Calculated properties

Within DFT-PBE, HfZr2CN2 (space group C2/m) (biaxially strained by +1% in the (001) plane) is found to have a density of states N(E) averaged over approximately EF ± 0.4 eV of 0.278 states/eV per atom. Within MACE-MPA-0 (machine-learned potential), Y2Sc5N7 (space group Immm) is found to have a formation energy from the elements of -1.85 eV/atom. Within DFT-r2SCAN, Li2CdPb (space group Fm-3m) (remark: without LO-TO splitting) is found to have a highest-frequency Γ mode without LO–TO splitting of 284 cm-1. Within DFT-r2SCAN, BaFeF5 (space group P212121) is found to have a magnetization M of 0.00 Bohr magnetons per atom. InGaAl2N4 (space group Cm) (uniaxial [010] strain of +1.2%) was studied in DFT-PBEsol, where its ε(0) equals 10.2. CdZnH2F2 (space group Cmmm) (5 GPa) was studied in SevenNet-0 (machine-learned potential) (remark: doubtful: it relaxed to a cell whose proportions differ from the given one's by over 8%), where its volume per atom equals 11.4 A^3/atom. A sheet of ordered WS0.5Se1.5 (uniaxial strain εyy = +1%, y in-plane and ⊥ shortest lattice vector) was studied in DFT-r2SCAN, where its unit cell dimension a equals 3.275 Å, its unit-cell parameter b equals 5.737 Å, its avg. NN distance rNN equals 2.475 Å, its separation of the outermost nuclei along the surface normal equals 3.369 Å, its minimum first-shell coordination distance d_min of S equals 2.415 Å and its largest S–ligand distance in the first coordination shell equals 2.416 Å. ordered Ge0.5Si0.5O2 (space group Cmmm) (+1.6% biaxial strain in (001), no Poisson relaxation) was studied in GW (G0W0 from PBE), where its theoretical E_gap equals 4.62 eV. SSeI4 (space group Cmmm) (2 GPa) was studied in rev-vdW-DF2, where its volume per atom equals 34.7 A^3/atom. BiMnS3 (space group C2/m) was studied in r2SCANh, where its theoretical E_gap equals 0.85 eV. cubic Y2O3 (space group Ia-3) (biaxially strained by -1% in the (001) plane) was studied in PET-OMat-S+D3(BJ) (machine-learned potential), where its ΔE vs. the undeformed cell equals 2.032 meV/atom and its mean in-plane stress σ∥ (positive = tensile) equals -2.219 GPa. InSc2AlO6 (space group R3) (biaxially strained by +1% in the (0001) plane) was studied in DFT-PBEsol (remark: doubtful: it includes the strain energy of another functional's geometry), where its ΔE vs. the undeformed cell equals -2.216 meV/atom. Experiment gives La2O3 (P-3m1) a band gap of 5.5 eV. Within r2SCANh, hexagonal La2O3 (space group P-3m1) is found to have a theoretical E_gap of 5.11 eV. CaCo2O4 (space group Fd-3m) was studied in DFT-r2SCAN, where its volumetric mass density equals 4.913 g/cm³, its avg. NN distance rNN equals 1.971 Å, its unit cell dimension a equals 8.435 Å and its shortest interatomic distance involving Co equals 1.942 Å. Within DFT-PBEsol, zinc-blende SiGe (space group F-43m) is found to have a volume per atom of 21.2 A^3/atom. Within DFT-PBE, ZrSiC2 (space group P3m1) (remark: doubtful) is found to have a ⟨ε∞⟩ of 16.43 and a directionally averaged long-wavelength refractive index of 4.054.